First-principles data

formula	space group	case	theory	remark	result	measured
L12 Ni3Mn	Pm-3m	-	revTPSS	-	magnetic moment 1.23 μ_B/atom	saturation moment per atom 1.1 μB (Cu3Au(L1_2) type, ordered, extrapolated to 0 K, highest reported value)
HfTiTaN3	P-3m1, No. 164	(0001) biaxial strain, ε = +0.75%	r2SCAN	-	electronic density of states near the Fermi level (within about 0.4 eV) 0.371 states/eV per atom	-
RuO2	Pa-3, No. 205	-	PBEsol	-	ΔE_f -1.11 eV atom⁻¹	RuO2 (P42/mnm): formation enthalpy -72.8 kcal/mol (298 K)
La2YLuO6	P3m1, No. 156	at 3 GPa	WC	-	theoretical band gap 3.33 eV	-
NbMo3	P4/mmm, No. 123	-	SevenNet-0 (machine-learned potential)	-	ΔE_f -0.14 eV atom⁻¹	-
TaRuIrCo	Pmmm, No. 47	-0.8% [100] uniaxial strain	PET-OMat-S (machine-learned potential)	-	strain energy E_s 0.571 meV/atom; uniaxial stress (tension positive) -1.634 GPa	-
hexagonal MnTe	-	(0001) plane strained biaxially by -3%, remaining dimensions unchanged	LDA	-	mean carrier speed at the Fermi energy 3.257 10⁵ m/s; largest local spin magnetic moment μ_spin 3.971 μ_B; strain energy E_s 15.98 meV/atom; mean in-plane stress (negative in compression) -3.932 GPa	unstrained MnTe (NiAs type, P63/mmc): ordered moment 5 μB (for Mn)
Hg3ZnTe4	Cmmm	-	WC	doubtful: it includes the strain energy of another functional's geometry	ΔE_f -0.12 eV atom⁻¹	-
GeSb2Te4	I-4m2, No. 119	-	PBEsol	-	frequency of the lowest Γ-point optical mode (negative values denote imaginary frequencies) -90.95 1/cm	-
LaBiGa2S6	P4/mmm, No. 123	-	PBEsol	-	volume 20.6 Å³/atom	-
ordered Mg0.8Cd0.2O	I4/mmm, No. 139	-	PW91	doubtful: it includes the strain energy of another functional's geometry	ΔE_f -2.39 eV atom⁻¹	-
wurtzite BSb	-	-	PET-OMat-S (machine-learned potential)	-	elastic tensor component C44 71.54 GPa; ν_VRH 0.174; calculated Vickers hardness (empirical relation) 12.51 GPa; polycrystalline longitudinal elastic wave velocity v_l 5.913 km/s; polycrystalline shear wave velocity 3.716 km/s; Debye temperature derived from elastic moduli 461.8 K	-